Calculated properties

Calculations on Pb2SeS (R-3m) (temperature: 900, bands: hse06, carriers: holes, doping: 19) with AMSET without the carriers' screening of phonons (r²SCAN's bands fitted to HSE06's, with spin-orbit coupling) yield an AMSET-predicted Seebeck coefficient α at n_h = 10¹⁹ cm⁻³ and T = 900 K of 238 μV K⁻¹, a (S²σ)_max for hole doping (AMSET, T = 900 K) of 26.3 μW/(cm K²), an AMSET best-axis power factor S²σ at optimal hole doping at 900 K of 28.2 μW/(cm K²) and a p-type power factor anisotropy at 900 K (AMSET, best-axis peak over worst-axis value at the same doping) of 1.0.
With AMSET without the carriers' screening of phonons (r²SCAN's bands fitted to HSE06's, with spin-orbit coupling), we obtain for CsYHf2Te6 (Cmc2_1) (temperature: 900, bands: hse06, carriers: holes, doping: 19) an AMSET-predicted Seebeck coefficient α at n_h = 10¹⁹ cm⁻³ and T = 900 K of 284 μV K⁻¹, a (S²σ)_max for hole doping (AMSET, T = 900 K) of 4.6 μW/(cm K²), an AMSET best-axis power factor S²σ at optimal hole doping at 900 K of 7.1 μW/(cm K²), a p-type power factor anisotropy at 900 K (AMSET, best-axis peak over worst-axis value at the same doping) of 1000 and a p-type zT_max at 900 K for an assumed κ_lat of 0.35.
Calculations on Ag2CdGeS4 (I-42m) (temperature: 900, bands: hse06, carriers: holes, doping: 19) with AMSET without the carriers' screening of phonons (r²SCAN's bands fitted to HSE06's, with spin-orbit coupling) yield an AMSET-predicted Seebeck coefficient α at n_h = 10¹⁹ cm⁻³ and T = 900 K of 561 μV K⁻¹, a (S²σ)_max for hole doping (AMSET, T = 900 K) of 11.4 μW/(cm K²), an AMSET best-axis power factor S²σ at optimal hole doping at 900 K of 12.9 μW/(cm K²), a p-type power factor anisotropy at 900 K (AMSET, best-axis peak over worst-axis value at the same doping) of 1.5 and a p-type zT_max at 900 K for an assumed κ_lat of 0.71.